Calculated properties

Calculations on alpha-Zn2V2O7 (C2/c) with DD-r2SCANH with spin-orbit coupling yield a bandgap difference (lowest direct − fundamental, DD-r2SCANH) of 0.11 eV.
Calculations on RbSrNb$_2$O$_6$ (P4/mmm) with r²SCAN yield a cell volume per atom of 13.2 Å^3/atom.
With r²SCAN, we obtain for LaCu$_2$Ge$_2$ (I4/mmm) a crystallographic density D$_x$ of 7.56 g/cm^3, an energy above the convex hull of competing phases of -60 meV per atom, a cohesion energy of 4.50 eV atom⁻¹ and a density of states at the Fermi energy of 0.29 per eV per atom.
Calculations on pyrite-type zinc peroxide with G0W0 from r2SCAN (with r2SCAN's spin-orbit coupling added) yield a computed E$_g$^dir (G0W0+SOC) of 5.28 eV and a computed G₀W₀+SOC gap difference E$_g$(direct) − E$_g$(fundamental) of 0.17 eV.
With r2SCAN+rVV10, we obtain for SrCuSF (P4/nmm) a total magnetic moment per atom of 0.00 μ_B/atom.
With r2SCAN+rVV10, we obtain for LaAsO4 (I41/amd) a bulk modulus of 123 GPa.
Calculations on In$_4$SbS$_8$ (Cm) with G0W0 from r2SCAN yield a G0W0 band narrowing at the Fermi level (r2SCAN starting point) of -26 %, a r2SCAN+G0W0 occupied QP bandwidth of 7.08 eV and a G0W0 quasiparticle weight at the Fermi level (r2SCAN starting point) of 0.646.
Calculations on KLiZnS$_2$ (I$\bar{4}$m2) with r2SCAN+rVV10 yield a phononic thermal conductivity κ$_{ph}$ parallel to the crystallographic a axis at 300 K from the BTE at the r2SCAN level of 4.31 W/m-K, a b-axis κ$_l$ at T = 300 K obtained by solving the BTE with the r²SCAN functional of 4.31 W/m-K, a κ$_L$,c(300 K) from DFT (r2SCAN) + phonon BTE of 1.75 W/m-K, a thermal-conductivity-weighted median phonon mean free path at 300 K from r2SCAN BTE calculations of 21.7 nm, an isotropic average of the lattice thermal conductivity tensor at 300 K without isotopic disorder (phonon Boltzmann equation, r2SCAN meta-GGA) of 3.53 W/m-K and a four-phonon contribution to the total scattering rate of heat-carrying phonons at 300 K (BTE, r2SCAN) of 19.8 %.